Computed values

GGA-PBEsol predicts that the [010]-oriented step edge on the (100) face of cubic Al (space group Fm3̄m, no. 225) (unreconstructed, one layer high, from the vicinal (401) surface with terraces 8.0 Å wide, for the Al atom with 9 neighbours within 3.41 Å) has an outward displacement from the bulk position normal to the vicinal surface of 0.13 angstrom and a mean bond-length relaxation (d − d_bulk)/d_bulk of 0.9 %.
HSE predicts that a vacant zirconium site in monoclinic ZrO₂ (space group P2₁/c, no. 14) (net spin 1 μB at charge -1 and 0 μB at charge -2, in a metastable form at charge -1) (remark: one charge is never the lowest (negative U); such energies were too low in their lab check) has a vertical luminescence energy for conduction-band electron capture, initial defect charge -1 of 1.62 eV and a vertical defect-to-conduction-band transition energy, initial charge -2 of 4.75 eV.